First-principles data

Formula  Case  Theory  Remark  Result
bare Cu(111)  reaction [C3H7O]* + Hf(NMe2)4 → NMe2* + [C3H7O]Hf(NMe2)3 (Hf(NMe2)4 = tetrakis(dimethylamido)hafnium) at a full inhibitor layer of isopropanol (bound by iPrOH → C3H7O* + ½ H2; 3.4 per nm²), less one molecule per cell,, 1.48 nm² cell, gas at 10 Pa  transition-state theory on r²SCAN+rVV10  not checked against measurements; from a constrained structure, not a true saddle; the products lie above the transition state; the top may be a constrained point on the way into the layer; with estimated vibrations  Arrhenius activation energy Ea with the adsorbed state as initial state, T = 250 °C 0.91 eV; lg(A/s⁻¹) for the forward reaction of the adsorbed reactant, T = 250 °C 9.9; log10[k(250 °C)/s⁻¹] for the adsorbed precursor state reacting 1.1; log10(k_−1/s⁻¹) for the reverse step at 250 °C 4.4; log10 of the reaction probability at 250 °C -9.5
bare W(110)  reaction MoCp2H2 → MoH(C5H5)2* + H* (MoCp2H2 = bis(cyclopentadienyl)dihydridomolybdenum) at a full inhibitor layer of aniline (bound by aniline → C6H6N* + ½ H2; 2.7 per nm²), 1.48 nm² cell, gas at 10 Pa  transition-state theory on rev-vdW-DF2//r²SCAN+rVV10  not checked against measurements; a higher saddle may lie on the way; a spectator ligand has slipped on or left its metal; assumes that the H is carried off; from a constrained structure, not a true saddle; other bonds change too; the inhibitors move aside, over an unknown barrier; the top may be a constrained point on the way into the layer; with estimated vibrations  log10 of the net turnover frequency in s⁻¹ at 150 °C, neglecting competing reactions -6.1; log10 of the net turnover frequency in s⁻¹ at 250 °C, neglecting competing reactions -5.2; log10 of the net turnover frequency in s⁻¹ at 350 °C, neglecting competing reactions -4.5
amorphous HfO2 with 6.7 OH per 100 Å² of surface  reaction [C4H9S]* + ZnEt2 → Et* + [C4H9S]ZnEt (ZnEt2 = diethylzinc) at a full inhibitor layer of butanethiol (bound by BuSH + OH* → C4H9S* + H2O; 3.3 per nm²), 1.19 nm² supercell  HSE06-D3(BJ)//r²SCAN+rVV10  not checked against measurements; from a constrained structure, not a true saddle; one patch of a glass that a learned potential made; the constraint may raise the top  ΔETS (vs. separated reactants) -0.04 eV; activation energy Ea referenced to the adsorbed state 0.64 eV
clean Ru(0001) surface  reaction C5H9O2* + H2 → tBuCOOH + H* at a full inhibitor layer of pivalic acid (bound by tBuCOOH → C5H9O2* + ½ H2; 3.8 per nm²), 1.57 nm² supercell  optB88-vdW//r²SCAN+rVV10  r2SCAN+rVV10 missed its lab check on layers' densities and losses  ΔETS (vs. separated reactants) 0.27 eV; reaction energy from the separated reactants to the adsorbed products -0.14 eV; E(separated products) − E(separated reactants) 0.96 eV; energy required to desorb the gaseous product 1.10 eV
clean Pt(111) surface  reaction C4H9S* + H2 → BuSH + H* at a full inhibitor layer of butanethiol (bound by BuSH → C4H9S* + ½ H2; 5.4 per nm²), 1.67 nm² supercell, gas pressure 10 Pa  transition-state theory on r²SCAN+rVV10  this method missed its lab check on layers' densities and losses; a lower path may exist; the reference surface relaxed to a lower form  Arrhenius activation energy Ea with the adsorbed state as initial state, T = 250 °C 0.67 eV; lg(A/s⁻¹) for the forward reaction of the adsorbed reactant, T = 250 °C 9.2; log10[k(250 °C)/s⁻¹] for the adsorbed precursor state reacting 2.7; log10(k_−1/s⁻¹) for the reverse step at 250 °C 11.5; log10 of the reaction probability at 250 °C -8.8
TiN (100), bare  SiH3(NSi2H6) adsorbed on a full inhibitor layer of butanethiol (bound by BuSH → C4H9S* + ½ H2; 5.6 per nm²), 1.78 nm² supercell  rev-vdW-DF2//r²SCAN+rVV10  not checked against measurements; the reference layer relaxed to a lower form  adsorption energy for molecular (undissociated) adsorption, negative if favorable -0.30 eV
bare (010) surface plane of NiSi (Pnma indexing, shortest cell edge along b)  reaction Ru(EtCp)2 → C14H17Ru* + H* (by C-H scission; Ru(EtCp)2 = bis(ethylcyclopentadienyl)ruthenium) at a full inhibitor layer of butanethiol (bound by BuSH → C4H9S* + H*; 4.4 per nm²), 1.13 nm² supercell  r²SCAN+rVV10  not checked against measurements; a surface atom is drawn up, over an unknown barrier; from a constrained structure, not a true saddle; the slab has a lower form  ΔETS (vs. separated reactants) 3.58 eV; activation energy Ea referenced to the adsorbed state 4.41 eV; shift of the transition-state energy by the inhibitor, inhibited less uninhibited surface, each at its best site 4.92 eV
amorphous MoO3 slab with a surface OH density of 4.1 per nm², modeling the native oxide on molybdenum  reaction Ru(EtCp)2 → C14H17Ru* + H* (by C-H scission; Ru(EtCp)2 = bis(ethylcyclopentadienyl)ruthenium) at a full inhibitor layer of butanethiol (bound by BuSH + OH* → C4H9S* + H2O; 4.1 per nm²), 1.46 nm² supercell  optB88-vdW//r²SCAN+rVV10  not checked against measurements; a higher saddle may lie on the way; a surface atom is drawn up, over an unknown barrier; from a constrained structure, not a true saddle; its electronic state is in doubt; one patch of a glass that a learned potential made  ΔETS (vs. separated reactants) 1.34 eV; activation energy Ea referenced to the adsorbed state 2.55 eV; shift of the transition-state energy by the inhibitor, inhibited less uninhibited surface, each at its best site 1.47 eV
Ge(100)-(2×1), with one H on each dimer atom  reaction Ge-H* + MoOCl4 → Ge-(MoOCl4·H)*, 1.28 nm² cell, gas at 10 Pa  transition-state theory on optB88-vdW//r²SCAN+rVV10  r2SCAN+rVV10 missed its lab check on sticking probabilities; a higher saddle may lie on the way; an electron probably moves on adsorption; with estimated vibrations  log10[k(250 °C)/s⁻¹] for the adsorbed precursor state reacting 2.4
amorphous SiO2 with 4.1 OH per 100 Å² of surface  reaction O-H* + Ir(MeCp)(chd) → O-Ir(chd)* + MeCpH (Ir(MeCp)(chd) = (1,3-cyclohexadiene)(methylcyclopentadienyl)iridium), 1.45 nm² supercell  optB88-vdW//r²SCAN+rVV10  not checked against measurements; one patch of a glass that a learned potential made; the slab has a lower form  reaction energy from the separated reactants to the adsorbed products -0.80 eV; E(separated products) − E(separated reactants) 0.62 eV; energy required to desorb the gaseous product 1.42 eV
non-crystalline Si3N4 with 4.3 surface NH2 and 4.3 surface NH per square nanometer  bis(1-dimethylamino-2-propoxo)copper adsorbed, 2.33 nm² supercell  transition-state theory on HSE06-D3(BJ)//r²SCAN+rVV10  not checked against measurements; one patch of a glass that a learned potential made; the slab has a lower form  Arrhenius activation energy of molecular desorption at 250 °C 1.36 eV; base-10 logarithm of the rate constant for desorption of the intact molecule in s⁻¹ at 150 °C 2.4; base-10 logarithm of the rate constant for desorption of the intact molecule in s⁻¹ at 250 °C 5.5; base-10 logarithm of the rate constant for desorption of the intact molecule in s⁻¹ at 350 °C 7.6; base-10 logarithm of the rate constant for desorption of the intact molecule in s⁻¹ at 450 °C 9.1
clean TiSi2(001) with the C54 structure  reaction Hf(MeCp)2Me(OMe) → Hf(MeCp)2Me* + OMe* (Hf(MeCp)2Me(OMe) = methoxo(methyl)bis(methylcyclopentadienyl)hafnium), 1.57 nm² supercell, gas pressure 10 Pa  transition-state theory on rev-vdW-DF2//r²SCAN+rVV10  this method missed its lab check on sticking probabilities; a lower, reacted state exists; other bonds change too; the product can fall back, so it assumes a further step that takes 1 s; the saddle may be that of another motion; the slab has a lower form  log10 of the net turnover frequency in s⁻¹ at 150 °C, neglecting competing reactions 4.0; log10 of the net turnover frequency in s⁻¹ at 250 °C, neglecting competing reactions 2.3; log10 of the net turnover frequency in s⁻¹ at 350 °C, neglecting competing reactions -0.7; log10 of the net turnover frequency in s⁻¹ at 450 °C, neglecting competing reactions -2.8
clean Mo(110) surface  reaction [C4H9O3P]H* + MoF6 → [C4H9O3P]MoF5* + HF at a full inhibitor layer of butylphosphonic acid (bound by BuPO3H2 → PC4H10O3* + ½ H2; 5.9 per nm²), 1.54 nm² supercell, gas pressure 10 Pa  transition-state theory on r²SCAN+rVV10  not checked against measurements; each molecule is taken to wait as the bound ion; from a constrained structure, not a true saddle; its electronic state is in doubt; with estimated vibrations  log10 of the reaction probability at 400 °C -24.8
a-Al2O3 surface covered with fluorine at 7.2 atoms/nm²  reaction [C6H7N]* + HfCl4 → [C6H7N]·HfCl4 at a full inhibitor layer of aniline (bound by aniline → aniline*; 0.9 per nm²), 1.11 nm² supercell  rev-vdW-DF2//r²SCAN+rVV10  not checked against measurements; one patch of a glass that a learned potential made; the slab has a lower form  E(separated products) − E(separated reactants) 1.12 eV
H-covered Si0.5Ge0.5(100)-(2×1) in which both atoms of every dimer carry one H each  reaction Ge-H* + MoCl5 → Ge-Cl* + MoHCl4, 1.22 nm² supercell  HSE06-D3(BJ)//r²SCAN+rVV10 with a ωB97M-V cluster correction  not checked against measurements; one random arrangement of the alloy  reaction energy from the separated reactants to the adsorbed products -1.13 eV; E(separated products) − E(separated reactants) -0.32 eV; energy required to desorb the gaseous product 0.82 eV
Cu2O(100) with 5.6 bridging OH per nm² (a model of copper's native oxide)  reaction HfCl4 → HfCl3* + Cl* at a full inhibitor layer of bis(dimethylamino)dimethylsilane (bound by SiMe2(NMe2)2 + H* → SiC4H12N* + C2H7N; 1.4 per nm²), less one molecule per cell,, 1.43 nm² cell  r²SCAN+rVV10  not checked against measurements; in the adsorbed product the ligand only bridges to the surface  reaction energy from the separated reactants to the adsorbed products -1.89 eV
H-terminated Si(110) (one H per top-layer Si atom)  reaction Si-H* + GeCl4 → Si-Cl* + GeHCl3, 1.25 nm² supercell  rev-vdW-DF2//r²SCAN+rVV10  r2SCAN+rVV10 missed its lab check on barriers  activation energy Ea referenced to the adsorbed state 1.61 eV; ΔETS (vs. separated reactants) 1.30 eV
clean Ir(111) surface  reaction Hf(NMe2)4 → C8H23HfN4* + H* (by C-H scission; Hf(NMe2)4 = tetrakis(dimethylamido)hafnium) at a full inhibitor layer of aniline (bound by aniline → aniline*; 1.3 per nm²), 1.59 nm² supercell, gas pressure 10 Pa  transition-state theory on r²SCAN+rVV10  not checked against measurements; an unconfirmed saddle; with estimated vibrations  Arrhenius activation energy Ea with the adsorbed state as initial state, T = 250 °C 0.45 eV; lg(A/s⁻¹) for the forward reaction of the adsorbed reactant, T = 250 °C 7.7; log10[k(250 °C)/s⁻¹] for the adsorbed precursor state reacting 3.3; log10(k_−1/s⁻¹) for the reverse step at 250 °C 4.5; log10 of the reaction probability at 250 °C -3.8
amorphous WO3 with 4.1 OH per nm² (a model of tungsten's native oxide) versus amorphous Si3N4 with 4.3 NH2 and 4.3 NH per nm²  initial uptake of bis(acetylacetonato)dioxomolybdenum with no inhibitor, gas-phase precursor at a pressure of 10 Pa  transition-state theory on rev-vdW-DF2//r²SCAN+rVV10 (no better than guessing on published processes)  this method missed its lab check on sticking probabilities; first steps on ideal surfaces, not a film's selectivity; one patch of a glass that a learned potential made; the slab has a lower form; this approach missed its lab check on selectivity; uptake on Si3N4 may be too low; uptake on oxidised W is rough  log₁₀ of the uptake-rate ratio of oxidized W to Si3N4 at 150 °C -0.7
OH-terminated a-WO3 (4.1 OH/nm²) as a model for tungsten native oxide  reaction O-H* + HfCl4 → O-HfCl3* + HCl at a full inhibitor layer of 3-hexyne (bound by hexyne + H* → C6H11*; 2.7 per nm²), less one molecule per cell,, 1.46 nm² supercell, gas pressure 10 Pa  transition-state theory on r²SCAN+rVV10  not checked against measurements; one patch of a glass that a learned potential made; with estimated vibrations  Arrhenius activation energy Ea with the adsorbed state as initial state, T = 250 °C 0.64 eV; lg(A/s⁻¹) for the forward reaction of the adsorbed reactant, T = 250 °C 13.1; log10[k(250 °C)/s⁻¹] for the adsorbed precursor state reacting 7.0; log10 of the reaction probability at 250 °C -1.0
uncovered cubic TaN(100) in a distorted form  reaction MoCl5 → MoCl4* + Cl*, 1.54 nm² supercell  rev-vdW-DF2//r²SCAN+rVV10  not checked against measurements; a structure isn't fully relaxed; its electronic state is in doubt; the ideal slab's distortion is peculiar to this cell  reaction energy from the separated reactants to the adsorbed products -7.67 eV